Computed values

1. cluster of 3 rhodium atoms on the ruthenium (0001) surface with a quarter monolayer of oxygen ordered (2×2) in hcp hollow sites, most stable 3D or vertical isomer: r2SCAN+rVV10 (remark: the slab's magnetism may be an artefact) shortest Rh-Rh bond length in the cluster 2.44 Å, distance to the nearest surface Ru atom 2.52 Å, Q_Bader of the cluster 0.02 e, net spin magnetization of the cluster by Hirshfeld partitioning 1.7 Bohr magnetons, cluster–support adhesion energy, E_adh (gas-phase cluster fixed in the adsorbed geometry as reference, positive for binding) 6.05 eV